DFT results

At the vdW-DF3-opt2 level, trigonal H2 S1 Se1 Y2 in P3̄m1 shows a Debye temperature from elastic wave velocities of 489.4 K.
At the GGA-PBEsol level, monoclinic In5 N2 P1 Sb2 in C2/m shows a Debye temperature from elastic wave velocities of 209.5 K.
At the GGA-PBEsol level, rhombohedral ordered GeTe₀.₂₅Se₀.₇₅ in R3m shows a Debye temperature from elastic wave velocities of 257.9 K.
At the MACE-MPA-0 (machine-learned potential) level, orthorhombic Ga1 La1 O1 Se2 in Pbcm shows a Debye temperature from elastic wave velocities of 272.1 K.
At the GGA-PBEsol level, tetragonal Au1 Ga1 Se2 in P4₂/m shows a Debye temperature from elastic wave velocities of 103.0 K.
At the GGA-PBEsol level, rhombohedral Pb8 S1 Se3 Te4 in R3̄m shows a Debye temperature from elastic wave velocities of 196.3 K.
According to GGA-PBEsol, monoclinic Ag3 Co3 S5 Se1 in Cm has a Debye temperature from elastic wave velocities of 296.1 K.
At the GGA-PBEsol level, hexagonal Cd1 Ga1 Sc1 in P6̄m2 shows a Debye temperature from elastic wave velocities of 342.3 K.
According to GGA-PBEsol, triclinic Al2 O6 Sc1 Y1 in P1 has a Debye temperature from elastic wave velocities of 570.4 K.
According to HSE, orthorhombic Ca3 Ir6 Lu2 Y1 in Cmmm has a Debye temperature from elastic wave velocities of 263.7 K.
According to LDA, hexagonal Cs1 Sc1 Te2 in P6₃/mmc has a Debye temperature from elastic wave velocities of 198.9 K.
According to GGA-PBEsol, orthorhombic Cs1 Cu1 Se1 in Cmcm has a Debye temperature from elastic wave velocities of 122.4 K.